First-principles data

Calculations on the (10-11) surface of Pt6Zn8Al (R-3) (11.7 Å film) with r²SCAN yield a work function φ of 4.6 eV.